At the r²SCAN level, Co2RuPb3 in Pmma, No. 51 shows a density of 11.39 g/cm³, an energy above competing phases of 344 meV/atom, a cohesive energy of 3.69 eV/atom and a states at Fermi level of 0.69 per eV per atom.
According to r²SCAN, the (211) surface of Mo2MnB2 in P4/mbm has a work function of 4.39 eV.